First-principles data

With DFT (r2SCAN), we obtain for cobalt at a coherent Σ3 (111)[11̄0] twin boundary in face-centered cubic iridium (substitutional at Ir site, 5.21 solute atoms/nm²) a nearest-neighbor Co-Ir distance (shortest) of 2.67 Å, a net atomic charge of the Co solute from Bader analysis of 0.57 e, an additional expansion perpendicular to the boundary plane vs. the clean boundary of -0.09 Å and a Co solute magnetic moment of 1.97 μB.